DFT results

| formula | system | theory | remark | result |
|---|---|---|---|---|
| Ge(100)-(2×1), with one Cl on each dimer atom | etch step (*Ge)GeCl3 + Br(g) → *Ge• + GeBrCl3(g) (Br• breaking the last Ge-Ge back bond; once the site has reacted with 2 Cl2), 1.28 nm² cell | RPBE//r²SCAN+rVV10 | not checked against measurements; includes the strain of a crowded layer; without the halogen atom's spin-orbit coupling | E_ads before reaction (negative = bound) -0.02 eV; ΔE (separated reactants → separated products) -4.25 eV; ΔE from separated reactants to adsorbed products, prior to desorption -4.04 eV |
| β-Si3N4(0001) surface with 6.0 NH2 groups and 6.0 NH groups per nm² | etch step (*N)SiF3 + H(g) → *N• + SiHF3(g) (H• breaking the last Si-N back bond, from the Si side; once the site has reacted with 2 HF), 1.50 nm² surface cell | r²SCAN+rVV10 | not checked against measurements | adsorption energy E_ads before reaction (negative = exothermic) -0.14 eV; ΔE_rxn with reactants and products at infinite separation 0.72 eV; reaction energy before product desorption (relative to isolated reactants) 0.34 eV; desorption energy E_des of the volatile product 0.38 eV |
| Si(110) with a single fluorine atom chemisorbed on each first-layer silicon atom | etch step F2(g) → F (on a further Si) + F (on the site's neighbour Si), with the surface's Si-Si parted (the first reaction of F2 near the Si-Si chain bond of (*Si)(*SiF)2SiF), 1.25 nm² surface cell | rev-vdW-DF2//r²SCAN+rVV10 | not checked against measurements | adsorption energy E_ads before reaction (negative = exothermic) -0.10 eV; energy change on forming the product from the separated reactants -6.48 eV |
| α-quartz SiO2(10-10) with 7.6 vicinal silanols per nm² | etch step (*O)3Si(OH) + HF(g) → (*O)2SiF(OH) + *OH (HF breaking the Si-O back bond, with a neighbouring group of the surface as the proton's relay), 1.31 nm² surface cell | HSE06-D3(BJ)//r²SCAN+rVV10 | not checked against measurements | adsorption energy E_ads before reaction (negative = exothermic) -0.64 eV; energy change on forming the product from the separated reactants -0.06 eV; reaction energy at the most favourable site found (product relative to separated reactants) -0.31 eV |
| F-terminated diamond(111) with one F per top C atom | etch step (*C)3CF + F(g) → (*C)2CF2 + *C• (F• breaking the C-C back bond), 0.88 nm² surface cell | HSE06-D3(BJ)//r²SCAN+rVV10 with a ωB97M-V cluster correction | not checked against measurements | E_ads before reaction (negative = bound) -0.02 eV |
| chlorinated alpha-Al2O3(0001), terminal Cl at 5.1 per nm² and bridging OH at 5.1 per nm² | reaction O-H* + AlMe3 → O-AlMe2* + CH4 (first ligand exchange), 1.37 nm² supercell | HSE06-D3(BJ)//r²SCAN+rVV10 | not checked against measurements | adsorption energy E_ads of the reactant (negative = exothermic) -0.60 eV; reaction energy with reactants and products at infinite separation -1.97 eV; reaction energy ΔE_r before product desorption, referenced to the separated reactants -2.08 eV; desorption energy of the gaseous byproduct 0.11 eV |
| Si0.5Ge0.5(100) surface with OH on the Si atom and H on the Ge atom of every dimer, on alternating sides of the dimer row | etch step (*Ge)2(*GeH)Si(OH) + HCl(g) → (*Ge)2SiCl(OH) + *GeH2 (HCl breaking the Si-Ge dimer bond), at the Si atom initially bonded to one O (1.66 Å) and three Ge (2.39, 2.39, 2.46 Å), 2.46 Å bond cleaved, 1.22 nm² surface cell | HSE06-D3(BJ)//r²SCAN+rVV10 | not checked against measurements; one random arrangement of the alloy | adsorption energy E_ads before reaction (negative = exothermic) -0.47 eV; energy change on forming the product from the separated reactants -0.98 eV |